When Nb on Al's site in YAG (Y3Al5O12) [Ia-3d] (on the 16a site with 6 O neighbours at a mean 1.92 Å, with the pure elements as reservoirs) is calculated with HSE06 (remark: a hybrid suits this metal reservoir poorly; not checked against measurements), the formation energy ΔEf with the Fermi level at the center of the bandgap is 1.11 eV, the defect charge state q (EF at midgap) is 2 e, the ΔEf(q = +2) with the Fermi energy at the VBM is -5.17 eV, the ΔEf(q = +1) with the Fermi energy at the VBM is -1.42 eV, the ΔEf(q = 0) with the Fermi energy at the VBM is 3.37 eV and the ΔEf(q = -1) with the Fermi energy at the VBM is 9.12 eV.

When an Ag-for-Zn substitution in ordered Mg0.25Zn0.75Se [P-43m] (ordered alloy, elemental reference states for all atomic chemical potentials) is calculated with r2SCAN with HSE06 band edges (remark: not checked against measurements), the formation energy ΔEf with the Fermi level at the center of the bandgap is 1.80 eV and the defect charge state q (EF at midgap) is -1 e.

We ran HSE06 on an Au-for-Nb substitution in B-niobium pentoxide (each chemical potential set to the energy per atom of the pure element) (remark: a hybrid suits this metal reservoir poorly; not checked against measurements) and found that its formation energy ΔEf with the Fermi level at the center of the bandgap is 12.12 eV, its defect charge state q (EF at midgap) is -2 e, its ΔEf(q = +4) with the Fermi energy at the VBM is 8.13 eV, its ΔEf(q = +3) with the Fermi energy at the VBM is 8.69 eV, its ΔEf(q = +2) with the Fermi energy at the VBM is 9.87 eV and its ΔEf(q = 0) with the Fermi energy at the VBM is 12.39 eV.

We ran HSE06 on an Ir-for-Al substitution in ordered Ga0.75Al0.25P [P-43m] (ordered alloy, elemental reference states for all atomic chemical potentials) (remark: a hybrid suits this metal reservoir poorly; not checked against measurements) and found that its formation energy ΔEf with the Fermi level at the center of the bandgap is 2.48 eV, its defect charge state q (EF at midgap) is -1 e, its ΔEf(q = +2) with the Fermi energy at the VBM is 1.31 eV, its ΔEf(q = -1) with the Fermi energy at the VBM is 3.63 eV and its ΔEf(q = -2) with the Fermi energy at the VBM is 5.73 eV.

We ran rev-vdW-DF2 with HSE06 band edges on a K-for-Sb substitution in rhombohedral antimony telluride (each chemical potential set to the energy per atom of the pure element) (remark: an unsure finite-size correction; not checked against measurements) and found that its formation energy ΔEf with the Fermi level at the center of the bandgap is -1.28 eV and its defect charge state q (EF at midgap) is -2 e.

When a Cu-for-In substitution in ordered In0.25Al0.75P [P-43m] (ordered alloy, elemental reference states for all atomic chemical potentials) is calculated with rev-vdW-DF2 with HSE06 band edges (remark: not checked against measurements), the formation energy ΔEf with the Fermi level at the center of the bandgap is 1.51 eV and the defect charge state q (EF at midgap) is -1 e.

When an interstitial Pd atom in B4C (boron carbide) [Cm] (each chemical potential set to the energy per atom of the pure element) is calculated with HSE06 (remark: a lower state may be missing; a hybrid suits this metal reservoir poorly; not checked against measurements), the formation energy ΔEf with the Fermi level at the center of the bandgap is 5.29 eV, the defect charge state q (EF at midgap) is 0.00 e, the ΔEf(q = +2) with the Fermi energy at the VBM is 4.45 eV, the ΔEf(q = +1) with the Fermi energy at the VBM is 4.62 eV, the ΔEf(q = 0) with the Fermi energy at the VBM is 5.29 eV and the ΔEf(q = -2) with the Fermi energy at the VBM is 11.94 eV.

When Sn on As's site in Al8SbAs7 [F-43m] (an ordered alloy, on the 24g site with 4 Al neighbours at a mean 2.47 Å, with the pure elements as reservoirs) is calculated with rev-vdW-DF2 with HSE06 band edges (remark: not checked against measurements), the formation energy ΔEf with the Fermi level at the center of the bandgap is 2.32 eV and the defect charge state q (EF at midgap) is 0.00 e.